Calculated properties

| Compound | Case | Method | Remark | Result |
|---|---|---|---|---|
| SiBr3 surface species on an WSi2(112) slab (tetragonal, Si-terminated) | - | r²SCAN+rVV10//rev-vdW-DF2 | the same calculation in rev-vdW-DF2 missed its lab check | formation energy (against HBr(g), SiH4(g) and H2(g)) -3.78 eV |
| SiClN(C(CH3)(NCH3))(CH3) adsorbed on Si-terminated MnP-type RhSi(011) (axes b < a < c) | - | optB88-vdW//rev-vdW-DF2 | the same calculation in rev-vdW-DF2 missed its lab check | formation energy (against CH4(g), NH3(g), SiH4(g), HCl(g) and H2(g)) 0.49 eV |
| NHN(ads) on W(110) | - | optB88-vdW//rev-vdW-DF2 | the same calculation in rev-vdW-DF2 missed its lab check | formation energy (against NH3(g) and H2(g)) -0.39 eV |
| MoI adsorbed on Mo(321) | - | optB88-vdW//rev-vdW-DF2 | the same calculation in rev-vdW-DF2 missed its lab check; some starts fell apart, so it may be short-lived | formation energy (against Mo(s), HI(g) and H2(g)) -2.27 eV |
| Cl_O defect in amorphous InGaZnO4 with a low mass density of 5.24 g cm⁻³ | at an O site originally bonded to Ga at 1.82 Å, Zn at 1.90 Å, In at 2.11 Å, Fermi level at the conduction band minimum, against ½Cl2 and ½O2 | r2SCAN | a learned potential made the glass; not checked against measurements; one site in one model | formation energy (charge +1) 1.35 eV |
| CH2CHCHC adsorbed on Al/Sc-terminated Al3Sc(111) | - | optB88-vdW//rev-vdW-DF2 | the same calculation in rev-vdW-DF2 missed its lab check | formation energy (against CH4(g) and H2(g)) 4.06 eV |
| near-interface O vacancy in SiO2/4H-SiC(11-20) | 3.0 Å into the amorphous SiO2 from interface 2, at a site bonded to 2 Si, Fermi level at the VBM of 4H-SiC, against O2 molecules | HISS | one site in one model; not checked against measurements | formation energy (charge +2) 5.25 eV; formation energy (charge +1) 6.30 eV; formation energy (charge 0) 6.09 eV |
| Cl on O's site in amorphous In-Zn oxide (In:Zn = 5:1) | at an O site originally bonded to In at 2.04 Å, In at 2.07 Å, In at 2.11 Å, Fermi level at the conduction band minimum, against ½Cl2 and ½O2 | HSE06 | a learned potential made the glass; not checked against measurements; one site in one model | formation energy (charge +1) 1.02 eV; formation energy (charge -1) 4.54 eV |
| substitutional F on the O site in amorphous In-Ga-O (In:Ga = 1:5) | at an O site originally bonded to Ga at 1.87 Å, Ga at 1.89 Å, In at 2.13 Å, Fermi level at the conduction band minimum, against ½F2 and ½O2 | DD-PBE0 | a learned potential made the glass; not checked against measurements; one site in one model | formation energy (charge +1) 0.23 eV; formation energy (charge -1) 0.19 eV |
| CH3NCH adsorbed on Si-terminated Mo5Si3(110) | - | r²SCAN+rVV10//rev-vdW-DF2 | the same calculation in rev-vdW-DF2 missed its lab check | formation energy (against CH4(g), NH3(g) and H2(g)) 1.78 eV |
| CN(ads) on Ru(0001) | - | r²SCAN+rVV10//rev-vdW-DF2 | the same calculation in rev-vdW-DF2 missed its lab check | formation energy (against CH4(g), NH3(g) and H2(g)) 1.82 eV |
| CH3CC adsorbed on Ni(111) | - | rev-vdW-DF2 | this method missed its lab check | formation energy (against CH4(g) and H2(g)) 2.93 eV |